SiO$_2$(101) (α-cristobalite, single SiOH: 4.9 nm⁻²), Si atom (in a molecule with no bond to the surface; bonded to 2 H and 2 N) of intact adsorbed SiH2(NMe2)2, coverage 0.61 × 10¹⁴ cm⁻² / r2SCAN ΔSCF on r2SCAN+rVV10 geometries (remark: not checked against measurements) / core-level Si 2p3/2 binding-energy shift (relative to Si bonded to 2 H and 2 N in gaseous SiH2(NMe2)2): 0.49 eV / initial-state part of the Si 2p3/2 shift (relative to Si bonded to 2 H and 2 N in gaseous SiH2(NMe2)2): 1.22 eV / final-state (screening) part of the Si 2p3/2 shift (relative to Si bonded to 2 H and 2 N in gaseous SiH2(NMe2)2): -0.73 eV
clean (001)-oriented monoclinic HfO$_2$ surface, Si atom (bonded to 4 Cl, and to 2 O of the surface) of intact adsorbed SiCl4, coverage 0.95 × 10¹⁴ cm⁻² / r2SCAN ΔSCF on r2SCAN+rVV10 geometries (remark: not checked against measurements; the surface is metastable, as it has a lower form; at best metastable, as a reacted form is lower) / silicon 2p3/2 core-electron binding energy shift (ΔCEBE) from Si bonded to 4 Cl in gaseous SiCl$_4$: -2.19 eV / Si 2p3/2 binding-energy shift excluding final-state relaxation, relative to Si coordinated to 4 Cl in gaseous SiCl$_4$: -0.76 eV / Si 2p3/2 core-level shift minus its initial-state part, relative to Si bonded to 4 Cl in gas-phase SiCl$_4$: -1.43 eV